Sr(SCN)2 (#15) was studied in r2SCAN, where its average on-site force constant of Sr equals 79 N/m, its average on-site force constant of C equals 755 N/m, its average on-site force constant of N equals 582 N/m and its average on-site force constant of S equals 228 N/m. La2Ti3O9 (#12) was studied in r2SCAN, where its hull distance equals 31 meV per atom, its cohesive energy equals 6.94 eV atom⁻¹ and its calculated density equals 5.37 g cm⁻³. ZnIn2CrO6 (P1) was studied in r2SCAN+U, where its rms displacement u_rms of Cr along [100] at T = 298 K equals 0.062 angstrom, its √⟨u_b²⟩ of Cr at 298 K equals 0.063 angstrom, its root mean square atomic displacement (Cr, ∥ c, 298 K) equals 0.064 angstrom, its rms displacement u_rms of O along [100] at T = 298 K equals 0.074 angstrom, its √⟨u_b²⟩ of O at 298 K equals 0.073 angstrom and its root mean square atomic displacement (O, ∥ c, 298 K) equals 0.080 angstrom. Within r2SCAN, Rb2Gd4Cu4S9 (#12) (at 300 K) is found to have a phonon thermal conductivity along the a axis of 0.89 W/(m·K), a lattice thermal conductivity along [010] of 1.4 W/(m·K) and a κL along c of 0.84 W/(m·K). Within r2SCAN, InGaO3 (#148) is found to have a lattice dilation term of the bandgap temperature coefficient at 300 K of -0.21 meV/K, a band gap shift due to zero-point lattice expansion of -67 meV and a lattice-expansion term of the band-gap renormalisation at 300 K of -101 meV. Within r2SCAN, CaZnSi2N4 (I-4) is found to have a C16 of 3.1 GPa. Conduction-band electrons in Ca2Mg2As2O (#139) was studied in r2SCAN+SOC, where its S at carrier concentration 1e+18 cm⁻³ and T = 600 K equals -451 μV/K, its S at carrier concentration 1e+19 cm⁻³ and T = 600 K equals -258 μV/K and its S at carrier concentration 1e+20 cm⁻³ and T = 600 K equals -99 μV/K. sodalite-type Ca4Al6O12Te was studied in r2SCAN, where its αe equals 2.88, its polaron binding energy for electrons equals 123 meV, its polaron-renormalized electron effective mass equals 0.72 m0, its hole Fröhlich coupling constant equals 18.7 and its ⟨ħω_LO⟩ equals 41 meV. PdSiS3 (#12) was studied in r2SCAN+rVV10, where its 1D u_rms(Pd) at 298 K equals 0.105 angstrom, its 1D u_rms(Si) at 298 K equals 0.109 angstrom and its 1D u_rms(S) at 298 K equals 0.114 angstrom. Ba3Si4 (#136) was studied in r2SCAN (remark: without LO-TO splitting), where its highest phonon wavenumber at q = 0 (without LO–TO splitting) equals 448 cm^-1. OsO3F2 (#14) was studied in r2SCAN+rVV10 (remark: without LO-TO splitting), where its highest phonon wavenumber at q = 0 (without LO–TO splitting) equals 1032 cm^-1. Within r2SCAN+rVV10, BaSrMgAs2 (Cmc21) is found to have an rms displacement u_rms of Ba along [100] at T = 298 K of 0.104 angstrom, a √⟨u_b²⟩ of Ba at 298 K of 0.103 angstrom, a root mean square atomic displacement (Ba, ∥ c, 298 K) of 0.132 angstrom, an rms displacement u_rms of Sr along [100] at T = 298 K of 0.096 angstrom, a √⟨u_b²⟩ of Sr at 298 K of 0.114 angstrom and a root mean square atomic displacement (Sr, ∥ c, 298 K) of 0.093 angstrom. BaGeTeO6 (#188) was studied in r2SCAN, where its average on-site force constant of Ba equals 100 N/m, its average on-site force constant of Ge equals 425 N/m, its average on-site force constant of Te equals 765 N/m and its average on-site force constant of O equals 246 N/m. Ti 2p core electrons in brookite TiO2 (#61) (reference: titanium, in space group 194) was studied in r2SCAN, where its electron binding energy with the valence band edge Ev taken as zero equals 455.34 eV, its core-level ΔEb equals 1.54 eV, its initial-state core-level shift equals -0.13 eV and its final-state contribution to the core-level shift equals 1.67 eV. Within r2SCAN, Mg2BN2Br (#15) is found to have a ΔEf of -1.27 eV atom⁻¹. Conduction-band electrons in Tl2GeS3 (#2) was studied in HSE06+SOC, where its peak τ-scaled power factor σS²/τ at 300 K under the constraint abs(S) ≥ 100 μV K⁻¹ equals 17 ×10¹⁰ W/(m K² s).